DFT results

Q: What does DFT (LDA) give for Zr3CuAl3Si2 (P31m, trigonal) (remark: doubtful: the average over energy may be far from the value at the Fermi level itself, and can even change the other way)?
A: The density of states within about 0.4 eV of the Fermi level is 0.408 states/eV per atom.

Task: estimate the HISS result for the (110) surface of Ni3Bi2Te2 (C2/m) (11.3 Å film).
Answer: calculated band gap 0.00 eV

Q: What does HSE06+D3(BJ) give for a Se_S center (3-fold site) in Sb2STe2 (Cm, monoclinic) (1 in every 6 substituted) (remark: doubtful: the cell isn't fully relaxed)?
A: The substitution energy is -0.06 eV.

Q: What does DFT-PBEsol give for hexagonal SrNiO3?
A: The energy of formation is -1.76 eV per atom.

Task: estimate the DFT-HSE06 result for the HfTi4MoN6 (100) surface (C2/m, monoclinic) (9.1 Å thin film) (remark: doubtful: it includes the strain energy of another functional's geometry).
Answer: surface energy 2.53 J/m²

Q: What does r2SCAN+SOC give for the In5Al (100) surface (Cmmm, orthorhombic) (10.1 Å thin film) (remark: doubtful)?
A: The density of states within about 0.2 eV of the Fermi level is 0.365 states/eV per atom.

Task: estimate the GFN1-xTB (tight binding) result for an I_Se center (4-fold site) in Ti3Se4 (P63/m, hexagonal) (1 in every 16 substituted).
Answer: density of states within about 0.4 eV of the Fermi level 2.911 states/eV per atom

Q: What does DFT-PBEsol give for the ErAg2In (110) surface (Fm-3m, cubic) (9.7 Å thin film)?
A: The surface energy is 1.00 J/m².

Task: estimate the DFT-HSE06 result for a La_Ta center in TaMoN (P4/nmm, tetragonal) (1 in every 8 substituted).
Answer: density of states within about 0.4 eV of the Fermi level 0.203 states/eV per atom

Task: estimate the DFT-HSE06 result for BaPbMgN6Ge6O6 (R3).
Answer: volume 16.2 Å³ per atom

Q: What does r2SCAN+SOC give for the Zn2In3 (100) surface (P4/mbm, tetragonal) (14.4 Å thin film)?
A: The density of states within about 0.2 eV of the Fermi level is 0.337 states/eV per atom.

Q: What does DFT-r2SCAN give for a neutral Vac_I center in RbGeBr2I (P21/m, monoclinic) (simulation box of 30 atoms)?
A: The net spin moment of the cell is 1 μB and the largest spin moment on one atom is 0.350 μB.

Q: What does DFT-HSE06 give for a Sb_Al center in rock-salt AlN (1 in every 27 substituted)?
A: The calculated widest gap near the Fermi level is 3.321 eV and the calculated gap between filled and empty levels is 3.321 eV.
In the lab, undoped AlN (P63mc) shows a band gap of 6.28 eV.

Q: What does DFT (LDA) give for a (010) film of CrIrNi (thickness: approx. 8 Å, indexing: ordered cell, substitution: Mn for outermost Cr) (remark: doubtful)?
A: The calculated band gap is 0.00 eV.

Task: estimate the optPBE-vdW result for ZnSi34C35 (R3) (remark: doubtful: the moment doesn't fit the electron count, so bands are partly filled on this k-mesh).
Answer: largest spin moment on one atom 0.143 μB

Q: What does PET-OMat-S (machine-learned potential) give for the (100) surface of SrRuSn3 (I4mm) (9.6 Å film)?
A: The surface energy is 0.65 J/m².

Q: What does DFT-HSE06 give for Ba4Sc3O10 (I4/mmm, tetragonal)?
A: The density of states within about 0.4 eV of the Fermi level is 0.720 states/eV per atom.

Q: What does r2SCAN+D3(BJ) give for TiZr2TaSe8 (C2/m, monoclinic)?
A: The volume is 23.7 Å³ per atom.

Q: What does DFT-PBEsol give for the In2GaAs2Sb (100) surface (I-4m2, tetragonal) (4.3 Å thin film)?
A: The surface energy is 0.44 J/m².

Task: estimate the BEEF-vdW result for Cu2HgSnSeS3 (Cm, monoclinic) (remark: doubtful: it includes the strain energy of another functional's geometry).
Answer: energy of formation -0.28 eV per atom

Q: What does rSCAN give for a S_Se center (site 1 of 3) in a sheet of W2Se3Te (8.33% S-doped)?
A: The calculated gap between filled and empty levels is 0.130 eV.

Q: What does DFT-r2SCAN give for a neutral Si_Mo center (site 2 of 4) in W2Mo4C5Si (P3m1, trigonal) (simulation box of 48 atoms)?
A: The density of states within about 0.4 eV of the Fermi level is 0.338 states/eV per atom.

Q: What does DFT-r2SCAN give for the Fe3N2 (001) surface (Pnma, orthorhombic) (11.0 Å thin film)?
A: The surface energy is 1.73 J/m².

Q: What does TM give for the (010) surface of Ca6PdAu5 (Cmmm) (15.1 Å film) (remark: doubtful: it includes the strain energy of another functional's geometry)?
A: The surface energy is 0.81 J/m².